Computed values

BiNiPt5 (space group #123) / r²SCAN / DOS at EF 0.63 per eV per atom
CaSr2Zn (space group #99) / r²SCAN / DOS at EF 0.55 per eV per atom
BaSrMgPd (space group R3m) / r2SCAN+rVV10 / DOS at EF 0.47 per eV per atom
Cr3Ni13 (space group #38) / r²SCAN / DOS at EF 1.10 per eV per atom
Ca2PdAl (space group R3m) / r2SCAN+rVV10 / DOS at EF 0.59 per eV per atom
AlSr2 (space group #139) / r²SCAN / DOS at EF 0.44 per eV per atom
Y2P (space group R-3m) / r2SCAN+rVV10 / DOS at EF 0.55 per eV per atom
CaCuO4Rh (space group #15) / r2SCAN+U / DOS at EF 0.054 per eV per atom
SrY (space group P4/nmm) / r²SCAN / DOS at EF 0.87 per eV per atom
Sr3GaAl (space group Pmmn) / r²SCAN / DOS at EF 0.47 per eV per atom
Fe5Si3U (space group #123) / r²SCAN / DOS at EF 0.69 per eV per atom
SrCa2Al2 (space group C2/m) / r²SCAN / DOS at EF 0.66 per eV per atom
CrNi5Pt2 (space group #55) / r²SCAN / DOS at EF 1.08 per eV per atom
BaSrRu2Si2 (space group P4mm) / r2SCAN+rVV10 / DOS at EF 0.42 per eV per atom
Ba6RhP (space group R-3) / r²SCAN / DOS at EF 0.52 per eV per atom
PtRu5V6 (space group #71) / r²SCAN / DOS at EF 0.98 per eV per atom
YFeC (space group P42/mmc) / r²SCAN / DOS at EF 0.42 per eV per atom
Fe2PdO (space group Cm) / r²SCAN / DOS at EF 0.40 per eV per atom
BaIrSi (space group #129) / r2SCAN+rVV10 / DOS at EF 0.44 per eV per atom
Cu2MnO24P6Ti3 (space group #1) / r2SCAN+U / DOS at EF 0.22 per eV per atom
MnTi (space group #227) / r²SCAN / DOS at EF 0.88 per eV per atom
BiO2U2 (space group #139) / r²SCAN / DOS at EF 0.68 per eV per atom
NiPd7 (space group #225) / r²SCAN / DOS at EF 1.14 per eV per atom